Sr4P2Te (Fd-3m), at 300 K
functional: r2SCAN+rVV10
κ_lat: 2.0 W/m·K
isotopically pure κ_ph: 2.1 W/m·K
polycrystalline lattice thermal conductivity (100 nm grain size): 1.5 W/m·K
lattice thermal diffusivity α_L: 2.0 mm²/s
isochoric heat capacity per unit volume: 1.01 MJ/(m³ K)
heat-capacity-weighted anharmonic linewidth (% of frequency): 2.0

orthorhombic PdS2 (Pbca), at 600 K
functional: r2SCAN+rVV10
κ_lat: 10 W/m·K
isotopically pure κ_ph: 10 W/m·K
polycrystalline lattice thermal conductivity (100 nm grain size): 6.5 W/m·K
lattice thermal diffusivity α_L: 4.8 mm²/s
isochoric heat capacity per unit volume: 2.10 MJ/(m³ K)
heat-capacity-weighted anharmonic linewidth (% of frequency): 1.6

NaInO2 (R-3m), at 600 K
functional: r2SCAN
κ_ph ∥ a: 6.3 W/m·K
lattice thermal conductivity along [010]: 6.3 W/m·K
κ_lat (c axis): 2.5 W/m·K

GdBi2O4Cl (P4/mmm, no. 123), at 300 K
functional: r2SCAN
κ_lat: 6.1 W/m·K
isotopically pure κ_ph: 6.1 W/m·K
polycrystalline lattice thermal conductivity (100 nm grain size): 4.7 W/m·K
lattice thermal diffusivity α_L: 2.9 mm²/s
isochoric heat capacity per unit volume: 2.09 MJ/(m³ K)
heat-capacity-weighted anharmonic linewidth (% of frequency): 2.9

RbLuS2 (rubidium lutetium sulfide) (R-3m, no. 166), at 600 K
functional: r2SCAN+rVV10
κ_lat: 2.3 W/m·K
isotopically pure κ_ph: 2.3 W/m·K
polycrystalline lattice thermal conductivity (100 nm grain size): 1.9 W/m·K
lattice thermal diffusivity α_L: 1.4 mm²/s
isochoric heat capacity per unit volume: 1.59 MJ/(m³ K)
heat-capacity-weighted anharmonic linewidth (% of frequency): 3.3

Ba-Ca-Mg-Bi compound BaCaMgBi2 (Cmc21, no. 36), at 600 K
functional: r2SCAN+rVV10
κ_lat: 0.93 W/m·K
isotopically pure κ_ph: 0.94 W/m·K
polycrystalline lattice thermal conductivity (100 nm grain size): 0.76 W/m·K
lattice thermal diffusivity α_L: 0.78 mm²/s
isochoric heat capacity per unit volume: 1.19 MJ/(m³ K)
heat-capacity-weighted anharmonic linewidth (% of frequency): 3.6

ordered CdTe0.75Se0.25 (R3m, no. 160), at 300 K
functional: r2SCAN+rVV10
κ_ph ∥ a: 3.4 W/m·K
lattice thermal conductivity along [010]: 3.4 W/m·K
κ_lat (c axis): 3.3 W/m·K

Al4SnO7 (aluminum tin oxide) (Pmn21, no. 31), at 600 K
functional: r2SCAN
κ_lat: 4.1 W/m·K
isotopically pure κ_ph: 4.1 W/m·K
polycrystalline lattice thermal conductivity (100 nm grain size): 3.0 W/m·K
lattice thermal diffusivity α_L: 1.5 mm²/s
isochoric heat capacity per unit volume: 2.71 MJ/(m³ K)
heat-capacity-weighted anharmonic linewidth (% of frequency): 2.4

Na4Al3Si3O12I (P-43n, no. 218), at 600 K
functional: r2SCAN
κ_lat: 1.6 W/m·K
isotopically pure κ_ph: 1.6 W/m·K
polycrystalline lattice thermal conductivity (100 nm grain size): 1.4 W/m·K
lattice thermal diffusivity α_L: 0.68 mm²/s
isochoric heat capacity per unit volume: 2.30 MJ/(m³ K)
heat-capacity-weighted anharmonic linewidth (% of frequency): 6.3

Y2CuZnAs2O2 (P-4m2, no. 115), at 300 K
functional: r2SCAN
remark: metallic, and in good metals electrons carry most of the heat; the lattice part leaves out scattering by electrons, so may be too high
κ_ph ∥ a: 5.6 W/m·K
lattice thermal conductivity along [010]: 5.6 W/m·K
κ_lat (c axis): 1.4 W/m·K

BiSe2 (bismuth selenide) (C2/m, no. 12), at 300 K
functional: r2SCAN+rVV10
κ_lat: 1.2 W/m·K
isotopically pure κ_ph: 1.2 W/m·K
polycrystalline lattice thermal conductivity (100 nm grain size): 0.93 W/m·K
lattice thermal diffusivity α_L: 0.83 mm²/s
isochoric heat capacity per unit volume: 1.45 MJ/(m³ K)
heat-capacity-weighted anharmonic linewidth (% of frequency): 3.7

Sc3AsTe3 (P63/m, no. 176), at 300 K
functional: r2SCAN+rVV10
remark: metallic, and in good metals electrons carry most of the heat; the lattice part leaves out scattering by electrons, so may be too high
κ_lat: 2.7 W/m·K
isotopically pure κ_ph: 2.8 W/m·K
polycrystalline lattice thermal conductivity (100 nm grain size): 1.8 W/m·K
lattice thermal diffusivity α_L: 2.1 mm²/s
isochoric heat capacity per unit volume: 1.30 MJ/(m³ K)
heat-capacity-weighted anharmonic linewidth (% of frequency): 1.6